Computed values

Task: estimate the DFT (r2SCAN) result for CuGePSe [R3m].
Answer: bandwidth of hyperbolic dispersion 0.00 eV, C*ab 5, L* value 64, colour coordinate a* -3, CIE b* -4 and minimum plasma frequency over polarization directions 1.13 eV

Task: estimate the DFT (r2SCAN) result for TiPt5P [P4/mmm].
Answer: volume per atom 15 Å^3/atom

Task: estimate the Boltzmann equation in the hybrid HSE06, with Ba's mass set to 45 result for BaGe4O9 [P321] (temperature: 300, mass of: Ba, mass: 45.0).
Answer: mean frequency-normalised phonon broadening at 300 K from HSE06 Boltzmann transport with one element's atomic mass artificially changed 1.36 %, wave-like tunneling fraction of κL at 300 K from the HSE06 Boltzmann transport equation with one element's atomic mass altered 16.13 %, four-phonon scattering fraction for heat-carrying phonons at 300 K (BTE, HSE06, one element's mass changed) 6.8 % and phonon mean free path at 50% cumulative lattice thermal conductivity at 300 K (BTE, HSE06, one element's mass changed) 24.2 nm

Q: What does DFT (r2SCAN) give for Sc2ZrTe4 [C2/m]?
A: The r²SCAN fraction of the positive part of CTE(300 K) compensated by modes with γi < 0 is 0.00 % and the mean linear thermal expansion coefficient at 300 K within the full quasi-harmonic approximation (r2SCAN) is 12.4 ×10⁻⁶ K⁻¹.

Q: What does an optimally tuned hybrid (PBE-based) give for chalcopyrite CdSiAs2?
A: The tuned SR EXX fraction is 25.2 % and the Wannier function spread (tuning orbital) is 3.61 Å².

Task: estimate the r²SCAN+rVV10, from the optical spectrum result for La2SnO2 [I4/mmm].
Answer: free-carrier plasma frequency ωp 4.05 eV

Task: estimate the r²SCAN+rVV10 result for TlBi25O39 [P1].
Answer: highest AO figure of merit for longitudinal acoustic waves 14.21 10⁻¹⁵ s³/kg, maximum n⁷p²/(ρv) for Brillouin scattering 358 10⁻⁹ m² s/kg, pressure derivative of the average refractive index (dn/dP) 16.27 10⁻³ per GPa and maximum stress-optic constant C 2.50 per TPa

Task: estimate the r²SCAN, from the Fermi surface result for DyAgSi [P-62m].
Answer: mean intraband plasma frequency 1.42 eV